Simulation summary

Q: What does r2SCAN give for Ru4Ga [I4/m]?
A: The a-axis lattice constant is 6.025 Å, the c is 3.777 Å, the D<sub>calc</sub> is 11.48 g/cm^3, the nearest-neighbor distance averaged over all atoms is 2.651 Å and the mean interatomic distance between gallium and its 12 nearest neighbouring atoms is 2.695 Å.

Q: What does HSE06 give for the (100) surface of ScZr2Zn5 [I4/mmm] (11.1 Å film)?
A: The work function Φ is 3.97 eV.

Task: estimate the LAK result for the (010) surface of Al2Te3 [Cc] (6.3 Å film).
Answer: conduction band minimum below the vacuum level 3.94 eV

Q: What does evGW0@PBEsol give for tetragonal Li<sub>2</sub>O [No. 136]?
A: The calculated minimum direct band gap is 5.923 eV.

Q: What does PBEsol give for a (010)-oriented monoclinic Pb<sub>6</sub>S<sub>5</sub>Te surface [No. 12] (12.8 Å film)?
A: The E<sub>vac</sub> − E<sub>VBM</sub> is 4.50 eV.

Task: estimate the LDA result for an iodine-for-selenium substitution (site 5 of 5) in trigonal ZrPt<sub>3</sub>Se<sub>5</sub>Te<sub>3</sub> [No. 156] (1 in 15).
Answer: near-Fermi-level density of states (DOS, window half-width ≈ 0.4 eV) 0.379 states/eV per atom

In experiments on Al2SiO5 (P-1), the band gap is 9.4 eV (kyanite, 300 K, normal-incidence specular reflectance).
Task: estimate the DD-RSH-CAM result for kyanite (Al<sub>2</sub>SiO<sub>5</sub>).
Answer: calculated largest energy gap near the Fermi level 10.16 eV and calculated energy of the lowest unoccupied state relative to the highest occupied state 10.16 eV

Q: What does r2SCAN give for a selenium-for-oxygen substitution in cubic CuRh<sub>2</sub>O<sub>4</sub> [No. 227] (1 in 16)?
A: The a-axis lattice constant is 8.617 Å, the average bond length at the dopant site (4 nearest neighbors) is 2.309 Å and the volumetric strain based on volume per atom is 3.925 %.